Crystal & Symmetry & System & Functional & Remark & Result & experiment \\
\hline
CaZn$_{5}$S$_{4}$Se$_{2}$ & P3m1, #156 & - & PBEsol & - & electron effective mass 0.17 m_0 & - \\
KSmSe$_{2}$ & R$\bar{3}$m, #166 & - & PET-OMat-S (machine-learned potential) & - & volume 31 Å³ per atom & - \\
Cs$_{2}$AgAuTe$_{2}$ & P$\bar{6}$m2, #187 & -0.5% [0001] uniaxial strain & BEEF-vdW & - & volume 40 Å³ per atom & - \\
CuAl$_{2}$ & Cmmm, #65 & - & PBEsol & - & resistivity ρ at 300 K 6 μΩ-cm & CuAl2 (I4/mcm): resistivity 6 μΩ cm \\
C11b Cr2Al & I4/mmm & -1.6% biaxial strain in the (110) plane & TM & - & electronic DOS in a window of about ±0.2 eV centered on the Fermi energy 0.812 states/eV per atom; ⟨v$_{F}$⟩ 2.832 10⁵ m/s; energy relative to the unstrained structure 8.283 meV/atom; average in-plane stress (σ$_{xx}$ + σ$_{yy}$)/2 (tensile > 0) -6.943 GPa & - \\
Sn2Cd4SeTe5 & P3m1 & - & PBEsol & - & G$_{Hill}$ 23.17 GPa; Hill-averaged Young's modulus 60.93 GPa; C$_{11}$ 83.70 GPa; C$_{12}$ 39.57 GPa; C$_{13}$ 42.09 GPa; C$_{33}$ 78.97 GPa & - \\
LiYTe$_{2}$ & I4$_{1}$/amd, #141 & - & HSEsol+SOC & - & electron effective mass 0.30 m_0 & - \\
Co$_{2}$NiCu$_{3}$Sn$_{6}$ & R$\bar{3}$, #148 & - & r²SCAN & - & formation energy 0.0 eV/atom & - \\
Mg$_{2}$Al$_{2}$S$_{3}$Te$_{2}$ & P$\bar{3}$m1, #164 & - & r²SCAN+D3(BJ) & without LO-TO splitting & maximum zone-center phonon frequency (no LO-TO splitting) 574 cm⁻¹ & - \\
Ru$_{2}$AlP & P4/mmm, #123 & - & vdW-DF2 & - & B$_{0}$ 178 GPa & - \\
gamma-Si$_{3}$N$_{4}$ & - & - & HSE12s & - & calculated direct band gap 4.948 eV & band gap 4.8 eV (c (cubic)) \\
IrRh$_{2}$Ga$_{3}$ & P4/mmm, #123 & - & LDA & - & formation energy -0.6 eV/atom & - \\
KHBr$_{2}$ & P6$_{3}$/mmc, #194 & - & HSE06 & - & calculated bandgap 5.7 eV & - \\
Mg$_{2}$Hg$_{5}$Te$_{7}$ & R3m, #160 & - & rMS-RPBEl & doubtful: it includes the strain energy of another functional's geometry & formation energy -0.4 eV/atom & - \\
ScBiO3 & Cc & -1.5% biaxial strain in the (001) plane & PBEsol & - & calculated direct band gap 2.725 eV & - \\
LaAuMn$_{2}$ & R3m, #160 & - & HSE06 & not the ground state & calculated bandgap 0.0 eV & - \\
AlN & P6$_{3}$/mmc, #194 & - & HSE06 & doubtful: it includes the strain energy of another functional's geometry & formation energy -1.2 eV/atom & AlN (P63mc): formation enthalpy -318 kJ/mol (298.15 K) \\
MgZnS2 & I-42d & - & PBEsol & - & formation energy -1.1 eV/atom & - \\
OsSi$_{2}$ & P4/mmm, #123 & - & PBEsol & - & formation energy -0.3 eV/atom & OsSi2 (Cmce): formation enthalpy -24.6 kcal/mol (298 K) \\
NaLiCdI$_{4}$ & P2/m, #10 & - & BLYP & - & one-third of the trace of the high-frequency dielectric tensor 4.099; zero-frequency electronic refractive index (directional average) 2.025 & - \\
gittinsite (CaZrSi$_{2}$O$_{7}$) & - & - & r²SCAN & - & one-third of the trace of the high-frequency dielectric tensor 3.171; zero-frequency electronic refractive index (directional average) 1.781 & refractive index 1.736 (gittinsite, at 589 nm) \\
HfMn$_{3}$CuZn & R3m, #160 & - & LDA & doubtful: it includes the strain energy of another functional's geometry & energy of mixing ΔE$_{mix}$ (reference states: HfCu$_{4}$Zn and HfMn$_{4}$Zn, both in space group F$\bar{4}$3m) 77.38 meV/atom & - \\
TlCdFBr$_{2}$ & P2$_{1}$/m, #11 & (001) biaxial strain, ε = -1% & LDA & - & calculated bandgap 3.0 eV & - \\
Pb$_{2}$Sb$_{2}$O$_{4}$BrCl & Amm2, #38 & - & MACE-MPA-0 (machine-learned potential) & - & G$_{Hill}$ 20.26 GPa; Hill-averaged Young's modulus 53.50 GPa; highest Γ-point phonon frequency of the simulation cell 542.6 cm⁻¹; energy of mixing ΔE$_{mix}$ (reference states: PbSbO$_{2}$Br and PbSbO$_{2}$Cl, both in space group Cmcm) 0.905 meV/atom; ν$_{VRH}$ 0.320; v$_{L}$ (polycrystal) 3.359 km/s & - \\
Ta2MoAu & Fm-3m & - & r²SCAN & - & lowest optical phonon frequency at Γ (imaginary shown as negative) 116.3 cm⁻¹ & - \\
Ca$_{2}$LaSc & P4mm, #99 & - & r²SCAN & - & formation energy 0.1 eV/atom & - \\
BaTiAsPS$_{8}$ & P3, #143 & - & PBEsol+DMFT & - & long-time d-shell moment in the paramagnet (maximum over sites) 0.030 μ_B; largest instantaneous d-shell moment m$_{inst}$ 1.439 μ_B & - \\
V$_{3}$Mo$_{3}$Ge$_{2}$Si & P$\bar{6}$2m, #189 & - & SevenNet-0 (machine-learned potential) & - & volume 15 Å³ per atom & - \\
MgZn$_{3}$Se$_{2}$Te$_{2}$ & Pm, #6 & - & AM05 & - & formation energy -0.6 eV/atom & - \\
GaAsO$_{4}$ & F$\bar{4}$3m, #216 & - & RPA@r²SCAN & - & formation energy -1.6 eV/atom & GaAsO4 (P3121): formation enthalpy -240.6 kcal/mol (298 K) \\
ZnTaPt$_{2}$ & Pmm2, #25 & - & PET-OMAD-S (machine-learned potential) & - & B$_{0}$ 215 GPa & - \\
BaSnV$_{2}$O$_{8}$ & P$\bar{3}$m1, #164 & - & r²SCAN+rVV10 & - & electron effective mass 2.80 m_0 & - \\